{"formula": "TiB2O5", "sg": "Pnna", "xc": "r2SCAN+rVV10", "crystal density [g/cm³]": 2.09, "atomisation energy per atom [eV atom⁻¹]": 6.73}
{"formula": "trigonal PdHfS4", "sg": "P-3m1, No. 164", "xc": "r2SCAN+rVV10", "crystal density [g/cm³]": 5.56, "formation energy with respect to competing phases [meV atom⁻¹]": 70, "atomisation energy per atom [eV atom⁻¹]": 4.92}